Simulation summary

crystal; symmetry; functional; result
chromium ruthenium sulfide Cr2RuS5; C2/c; r2SCAN+rVV10; "density 4.63 g/cm³; energy above competing phases 182 meV/atom; cohesive energy 4.45 eV/atom; states at Fermi level 0.28 per eV per atom"
iron gallium germanide Fe6GaGe; P4/mmm; r2SCAN; net moment 1.90 μB/atom